Computed values

At the optB88-vdW//rev-vdW-DF2 level, the reaction TiCpCl3(g) + 7/2 SiH4(g) → TiSi2(s) + 3/2 SiCl2(g) + 5/2 C2H2(g) + 7 H2(g) (remark: this method missed its lab check, putting depositions too far uphill) shows a ΔE_elec of reaction of 8.11 eV, a free energy of reaction, ΔGr, at 200 °C and a partial pressure of 1 bar for each gas of 3.49 eV, a free energy of reaction, ΔGr, at 300 °C and a partial pressure of 1 bar for each gas of 2.64 eV and a free energy of reaction, ΔGr, at 400 °C and a partial pressure of 1 bar for each gas of 1.77 eV.
According to r2SCAN ΔSCF on r2SCAN+rVV10 geometries, a C atom (in a molecule with no bond to the surface; bonded to 3 H and Si; one of 3 alike) of intact adsorbed trimethyl(pyrrolidino)silane on hydroxylated α-Al2O3(0001), with 15.3 bridging OH per nm² (coverage 0.73 per nm²) (remark: its lab check passed, but had no case like this) has a C 1s core ionization energy (relative to the vacuum level of the surface with no adsorbate, calibrated using one experimental peak) of 288.78 eV.
At the DFT-HSE06 level, Pb on Hf's site in 1T-HfS2 (P-3m1) (remark: a charge may not be stable) shows a zero-phonon transition energy for hole capture by the q = -2 defect of 0.95 eV, a relaxation energy for hole capture in charge state -2 of 0.41 eV, an average phonon energy for hole capture in charge state -2 of 31 meV, a lower-bound estimate of the Huang–Rhys parameter S for hole trapping in charge state -2 of 13.3, a classical barrier for nonradiative hole capture in charge state -2 of 0.18 eV and an emission maximum assuming radiative hole capture by a center of charge -2 of 0.54 eV.
According to PBEsol on HSE06 geometries, a vacancy–zinc defect pair (V_O–Zn_Sn) in rutile SnO2 (P4_2/mnm) (charge +1, spin 1/2, about Cs symmetry, nucleus: Sn with 6 O at 1.99 to 2.17 Å, 2.17 Å from the atom with the most spin) (remark: the isotropic part lacks core polarization) has an isotropic component of the tin-119 hyperfine tensor of 166 MHz and an anisotropic ¹¹⁹Sn hyperfine coupling constant b (A∥ = a + 2b) of 4.51 MHz.
According to r2SCAN+rVV10, GaAs (110) surface, bare before adsorption, with 8.9 × 10¹⁴ Br atoms/cm² adsorbed (surface area of 1.35 nm² per cell) (remark: a rebuilt layer, which a real surface needn't reach) has a number of severed backbonds in the slab cell of 14.
According to ωB97M-V/SMD//B3LYP-D4 with 12 explicit outer waters, ligand exchange between [NbO(O2)2(H2O)2]⁻ and H2O2 yielding [Nb(O2)3(H2O)2]⁻ and H2O in aqueous solution (ligand, in any protonation state: peroxide) (remark: not checked against measurements, and ωB97M-V/SMD's mean absolute error on binding constants is 2.5 log units) has a log_10 K (25 °C) of 3.1 and a standard free energy of reaction (ΔG°_r, 25 °C) of -17.4 kJ mol⁻¹.
At the r2SCAN+rVV10 with HSE06 band edges level, sulfur incorporated on the selenium sublattice (S_Se) in antimonselite (Sb2Se3) (4c Wyckoff site, 3 Sb neighbors, mean distance 2.76 Å) (remark: a charge may not be stable; a further charge may be stable) shows a maximum stable charge state, q_max of 2 e and a lowest charge state that is stable of 0.00 e.
According to optB88-vdW//rev-vdW-DF2, SiH2I on Ru/Si-terminated RuSi(110) (CsCl type) with 14.4 Si/nm² precoverage (in-plane cell area 0.97 nm²) (remark: the same calculation in rev-vdW-DF2 missed its lab check on clean surfaces; the surface itself rearranges) has a formation energy E_f with respect to gaseous SiH4, HI and H2 of -1.45 eV and an E_ads − E_ads(clean surface), positive if weaker of 0.81 eV.
At the PBEsol on HSE06 geometries level, interstitial H (charge +1; 2.8 Å into the amorphous SiO2 from the SiO2/Hf0.5Zr0.5O2 interface nearest the channel's lower face; nearest its centre are H at 0.0 Å, O at 1.0 Å and O at 1.8 Å) in a stack of film of Hf0.5Zr0.5O2 on SiO2-covered Si(001) (remark: atoms' shifts narrowly missed their lab check; one small model of the interface) shows an initial-state Si 2p binding energy shift due to the defect, for a single atom 2.8 Å from the defect centre of 0.45 eV, an initial-state Zr 3d binding energy shift due to the defect, for a single atom 2.8 Å from the defect centre of 0.56 eV, an initial-state O 1s binding energy shift due to the defect, for a single atom 3.0 Å from the defect centre of 0.29 eV, a defect-induced initial-state O 1s binding-energy shift averaged over 2 atoms 3.1 Å from the defect center (lower-valued of 2 site types at that distance) of 0.27 eV, an initial-state contribution to the defect-induced O 1s binding-energy shift ΔEB of an individual atom 3.1 Å from the defect center (algebraically higher of 2 distinct shifts at that distance) of 0.34 eV and a defect-induced ΔEB(O 1s) (initial state, averaged over 2 atoms 3.3 Å from the defect center) of 0.47 eV.
At the LAK + Landauer transport level, S at the Σ9 (114)[1-10] symmetric tilt grain boundary in fcc Ir (interstitial, 3.19 solute atoms per nm²) (remark: the same calculation in r2SCAN missed its lab check on pure metals' clean boundaries; a lower structure may exist; the solute changed the boundary's structure; may not be converged) shows an added area-specific resistance vs. the undoped boundary of 0.152 fΩ m², an area-normalized resistance of 0.722 fΩ m², a mean electron reflectivity of 59.3 % and an areal Landauer conductance of 0.8215 ×10¹⁵ S/m².
According to LC-ωPBE-D3(BJ)/SMD//B3LYP-D4 with no outer waters and a literature proton hydration energy, the aqueous half-reaction [Ce(C6H5O7)(H2O)5]⁺ + H2O + e⁻ ⇌ [Ce(C6H5O7)(H2O)6] (ligand, in any protonation state: citrate) (remark: the same calculation in ωB97M-V/SMD missed its lab check; the method's mean absolute error on like measurements is 0.44 V) has a standard half-cell reduction potential versus SHE of 1.72 V.
At the harmonic transition-state theory on RPBE//rev-vdW-DF2 level, the reaction HfH(NH)F* → HfH(NH)* + F* on Hf/N-terminated HfN(100) shows a log10(kf/s⁻¹) at 200 °C of -3.2, a log10(kf/s⁻¹) at 300 °C of -0.5, a log10(kf/s⁻¹) at 400 °C of 1.4 and a log10 of the reverse reaction rate per site in s⁻¹ at unit coverages and 300 °C of 4.1.
According to r2SCAN+rVV10, the ligand transfer F* + Al(CH3)3 → CH3* + AlF(CH3)2, which hands CH3 to a top In atom (originally bonded to 3 O and 3 F; already with 2 CH3 in place of as many F; already 2.7 Å from its original site) on fluorine-terminated bixbyite-type In2O3(111) with a F surface density of 3.4 nm⁻² (surface area of 1.78 nm² per cell) (remark: the reagent may bind far more strongly at the surface's O) has a ZPE(TS) − ZPE(adsorbed state) of -0.01 eV and a zero-point correction to the adsorption energy before reaction of 0.01 eV.
According to PBEsol with a finer k-mesh on r2SCAN+rVV10 geometries, (001)-oriented polar orthorhombic ZrO2 (space group Pca2_1) between short-circuited (110)-oriented molybdenum electrodes (8 cation planes thick, bcc Mo strained to fit the film, abrupt single-domain model, polarization counted from cubic fluorite, with 1 O added for each outermost cation at its top interface, polarized away from the top interface) (remark: the same calculation in HSE06 missed its lab check) has an electron barrier height for polarization directed away from the interface of 1.38 eV, an electron barrier height for polarization directed toward the interface of 1.19 eV, an EF − EV at the interface that the polarisation points away from of 2.46 eV and a hole injection barrier at the electrode to which the polarization points of 2.65 eV.
At the harmonic transition-state theory on r2SCAN+rVV10//rev-vdW-DF2 level, the reaction SiH4* → SiH3* + H* on Si-terminated tetragonal MoSi2(112) precovered with 4.0 PF3 per nm² (1.24 nm² cell) (remark: the same calculation in rev-vdW-DF2 missed its lab check on clean surfaces' barriers; the surface itself rearranges; the layer rearranges into a lower form than its reference; an adsorbed state may be short-lived; the layer has a lower arrangement that the search missed; counts from the reactant's rearranged layer; the top may be too high, as its layer is in a higher form than the reactant's; the search may have missed a lower arrangement of the layer) shows a log10(kf/s⁻¹) at 200 °C of 4.3, a log10(kf/s⁻¹) at 300 °C of 5.6 and a log10(kf/s⁻¹) at 400 °C of 6.5.
According to DFT-r2SCAN, In solute atom in the Σ9 (114)/[1-10] symmetric tilt GB of face-centred cubic Cu (area per solute atom of 1.08 nm²) (remark: not checked against measurements) has a free-surface segregation energy, ΔE_seg^FS, relative to substitutional solute in bulk Cu, for the lowest-energy site on either fracture surface (negative = segregation favored) of -1.35 eV.
According to r2SCAN+rVV10, a freestanding (110)-oriented film of rocksalt AlN (Fm-3m, 10 cation layers thick) (2 adsorbed H2O per face in a 2×2 cell (46 Å²)) (remark: not checked against measurements) has a ⟨M–N⟩ bond length of 4-coordinated surface N atoms of 1.97 Å, an average Bader charge of 4-fold coordinated surface N of -2.32 e, a ⟨M–NH2⟩ bond length for surface NH2 shared by 2 metal centers of 1.96 Å, a ⟨q_Bader⟩ of μ_2-NH2 at the surface of -0.81 e, a ⟨M–O⟩ bond length of 4-coordinated surface O atoms of 1.95 Å and an average Bader charge of 4-fold coordinated surface O of -1.71 e.
At the harmonic transition-state theory on optB88-vdW//rev-vdW-DF2 level, the surface dissociation step SiF3N(CH3)2* + * → SiF2N(CH3)2* + F* on Si/Ti-terminated Ti5Si3(0001) (remark: the same calculation in rev-vdW-DF2 missed its lab check on barriers; the program warned about an electronic state; the barrier may be too low, as DFT didn't follow the whole path) shows a log10(kf/s⁻¹) at 200 °C of 11.9, a log10(kf/s⁻¹) at 300 °C of 12.1, a log10(kf/s⁻¹) at 400 °C of 12.3, a log10 of the reverse reaction rate per site in s⁻¹ at unit coverages and 300 °C of -1.2 and a log10 of the probability of reaction per surface impingement from the gas at 300 °C of 0.0.
According to DFT-r2SCAN, a Zn atom (bonded to 5 O; to 4 O without the defect; 3.95 Å from the defect) at an O vacancy (charge 0; the missing O was bonded to 2 Ga and 2 Zn; nearest metals Ga at 1.6 Å, Ga at 1.8 Å, Zn at 2.5 Å, Zn at 2.6 Å and Zn at 2.8 Å) in a-GaZnO (Ga:Zn = 2:1) (remark: such values missed their lab check; a learned potential made the glass; the sign means little, as η is near 1) has a QCC C_Q for Zn-67 of 20.0 MHz and a ηQ of 0.98.
According to PBEsol + non-self-consistent spin-orbit coupling on rescaled r2SCAN geometries, a free-standing 0.42 nm thick (111) film of cubic OsSi (Pm-3m) (5 atomic planes, top and bottom surfaces terminated by silicon) has a g(EF), electronic density of states per atom at the Fermi level of 0.867 states/(eV atom).
At the DFT-HSE06 level, substitutional iron (Fe_Ge) in α-Ge (at the measured lattice, charge -2, spin 2, about D2d symmetry, nucleus: Ge with 4 Ge at 2.44 to 2.46 Å, 3.97 Å from the atom with the most spin, mean of 8 alike) (remark: the isotropic part lacks core polarization) shows a germanium-73 hyperfine tensor eigenvalue closest to zero of -3.25 MHz, a ⁷³Ge principal hyperfine coupling constant of intermediate magnitude of -3.27 MHz and a principal component of A(⁷³Ge) with the largest absolute value of -3.83 MHz.
At the r2SCAN with HSE06 band edges level, rhodium incorporated on the aluminum sublattice (Rh_Al) in rhombohedral perovskite LaAlO3 (Δμi = 0 for all elements, relative to the elemental phases) (remark: not checked against measurements) shows a midgap formation energy of 6.59 eV and a favored charge state for the Fermi level at the gap center of 0.00 e.
At the HSE06 on r2SCAN geometries level, an O atom (bonded to 2 In and 1 Zn; 3.01 Å from the defect) at an O vacancy (charge 0; the missing O was bonded to 3 In; nearest metals In at 1.6 Å, In at 2.0 Å, In at 2.4 Å, Zn at 3.1 Å and In at 3.5 Å) in amorphous In-Zn oxide (In:Zn = 2:1) (remark: such values missed their lab check; a learned potential made the glass) shows an oxygen-17 quadrupolar coupling C_Q of 4.63 MHz.
According to PBEsol ΔSCF on r2SCAN+rVV10 geometries, a surface Co atom (bonded to 9 Co, and to 2 C of the adsorbate; 0.1 Å above the adsorbate-free surface's top heavy atom; one of 2 alike) beside intact adsorbed PhSH on bare Co(0001) (coverage 1.19 per nm²) (remark: its lab check passed, but had no case like this; at best metastable, as a reacted form is lower; about the mean of a spin-split line) has a ΔBE(Co 2p3/2) vs. the substrate peak of -0.12 eV.
According to r2SCAN on r2SCAN+rVV10 geometries, a surface Zn atom (bonded to 3 O, and to N of the adsorbate; 1.1 Å below the adsorbate-free surface's top heavy atom) beside the adsorbed product of the step O-H* + Ga(NMe2)3 → O-Ga(NMe2)2* + HNMe2 on (0001) face of wurtzite-structure ZnO after hydroxylation, carrying 5.6 OH bridges per nm² (coverage = 0.92/nm2) (remark: the slab has an unscreened polarization field; the product may have lower forms) has a Bader atomic charge q(Zn) in the electronic ground state of 1.24 e.
According to r2SCAN ΔSCF on r2SCAN+rVV10 geometries, a surface Hf atom (bonded to 6 O, and to F of the adsorbate; 1.2 Å below the adsorbate-free surface's top heavy atom) beside intact adsorbed BF3 on bare monoclinic HfO2(001) (coverage 0.95 per nm²) (remark: its lab check passed, but had no case like this; the surface is metastable, as it has a lower form; partly dissociated, with a bond stretched by over 18%; its calibration, in a metal, may not carry over; at best metastable, as a reacted form is lower; a bond of the surface opens; less sure for a transition metal in a compound) has a Hf 4f7/2 core ionization energy (relative to the vacuum level of the surface with no adsorbate, calibrated using one experimental peak) of 22.29 eV.
According to rev-vdW-DF2//r2SCAN+rVV10, the reaction F* + H* → HF(g) (recombinative desorption) at two neighbouring top atoms (Ge-F and Sn-H) on Ge(111) surface with all other surface sites capped by H (A = 1.25 nm² per surface cell) (remark: r2SCAN+rVV10 missed its lab check on barriers) has an activation barrier of 1.27 eV, an Ea,rev (from adsorbed products) of 0.36 eV and an overall activation energy, largest rise from any state to a later one, with desorption included of 1.27 eV.
At the rev-vdW-DF2 level, the reaction O3* → O2* + O* on Ru(10-15) precovered with 8.9 O per nm² (1.35 nm² cell) (remark: this method missed its lab check on clean surfaces' barriers; an adsorbed state may be short-lived; it may split as it lands; the layer rearranges into a higher form than its reference, and a lower one may exist; the search may have missed a lower arrangement of the layer; the barrier may be far too high, as the top wasn't joined to the reactant; no saddle, as the path falls straight to the products) shows a forward barrier on the proposed reaction coordinate, measured from the adsorbed reactant of 0.35 eV.
At the DFT-r2SCAN level, a Ga atom (bonded to 5 O; to 4 O without the defect; 3.77 Å from the defect) at an O vacancy (charge 0; the missing O was bonded to 2 Ga and 1 Zn; nearest metals Ga at 1.3 Å, Zn at 1.8 Å, Ga at 2.4 Å, Ga at 2.9 Å and Zn at 3.5 Å) in amorphous Ga-Zn oxide (Ga:Zn = 5:1) (remark: not checked against measurements; a learned potential made the glass; with the core hole its sign may differ) shows an initial-state Ga 1s core-level shift (CLS) from the mean Ga binding energy in the defect-free film of 0.06 eV and an initial-state Ga 1s core-level shift (CLS) from the same atom's binding energy in the pristine structure of 0.38 eV.
At the ωB97M-V/SMD//B3LYP-D4 level, the reaction of HF with Ga(NH2)2(NH3)–NHGa(NH2)2(NH3) (model compound for GaN) that cleaves the Ga–N linkage in aqueous solution (microsolvated by 3 additional H2O, etchant at 1 M, associative route (new group binds the metal first), not the lowest identified) (remark: this method missed its lab check; the metal has fewer neighbors than in many solids, so may react far more easily than its film; the metal may hold too few waters; ωB97M-V's barriers on metals are below measured ones; forms with a further bridge, which can be much lower, were left out) shows a Gibbs free energy of activation ΔG‡ at 25 °C for the greatest climb from the reactants or any previously reached minimum of 70.6 kJ mol⁻¹.
According to r2SCAN+rVV10, the band of the wag of CH2 bonded to two C (mixed with the C-C stretch of CH bonded to two C and Ru; bend of CH bonded to two C and Ru; one mode per cell) at the reacting site before the step O-H* + O-Ru(EtCp)* → (O)2Ru* + EtCpH (earlier: Ru(EtCp)(dmpd) binds at O-H and loses dmpd as Hdmpd; dmpd = 2,4-dimethylpentadienyl) on amorphous SiO2 surface with 4.1 OH groups per nm² (in-plane cell area of 1.5 nm²) (remark: such values missed their lab check in r2SCAN+rVV10; one small patch, and a learned potential made the glass) has a harmonic frequency of 1334 1/cm.
According to r2SCAN+rVV10, one H2 molecule in amorphous-phase CaMgSi2O6 (site of lowest insertion energy in one supercell, nearest atom of the unperturbed glass 2.62 Å from its center, tightest contact H–O 2.38 Å) (remark: not checked against measurements; a learned potential made the glass) has an energy of solution from the gas phase (negative if energetically favourable) of -0.08 eV and a zero-point correction to the dissolution energy of 0.11 eV.